crystal  symmetry  case  theory  remark  ionization potential [eV]
HZO  #14  (100) surface, terminated by O over Hf, from the bulk band edges  hybrid DFT (HSE06)  -  7.63
TaSbO4  #52  (010) surface, terminated by a half layer of Sb over O, from the bulk band edges  DFT (r2SCAN)  -  5.51
Ca4PtO6  #167  (10-11) surface, terminated by O over 2 Ca, from the bulk band edges  hybrid DFT (HSE06)  -  4.42
Y2Si4CN6  #14  (011) surface, terminated by Y (out of YN) over N (out of YN) and SiC, from the bulk band edges  hybrid DFT (HSE06)  -  4.85
BaMg2Se3  #71  (010) surface, terminated by BaMg2Se3 over BaMg2Se3, from the bulk band edges  hybrid DFT (HSE06)  -  5.29
KDy(SO4)2·H2O  #14  (011) surface, terminated by H over 2 O (out of O2H), a half layer of K2O2H2, H (out of O2H) and O, from the bulk band edges  hybrid DFT (HSE06)  4f levels left out  8.24
Fe2O2(TeO3)  #14  (10-1) surface, terminated by O over O and Fe, from the bulk band edges  r2SCAN+U  -  6.81
Ba2Pd(PO4)2  #12  (001) surface, terminated by O over O and Ba, from the bulk band edges  DFT (r2SCAN)  -  5.31
DyAgSe2  P212121  (010) surface, ending in Se over Se and DyAg, from the bulk band edges  DFT (r2SCAN)  4f levels left out  6.00
Gd5Y11O24  #1  (01-1) surface, terminated by Y3O3 over GdO3, from the bulk band edges  DFT (r2SCAN)  -  4.90
Sr3AlAs3  #64  (100) surface, terminated by 2 Sr over 2 As, from the bulk band edges  r2SCAN+rVV10  -  3.60
Zn3Mn3O8  #12  (20-1) surface, terminated by Zn over Zn and O, from the bulk band edges  DFT (r2SCAN)  -  4.84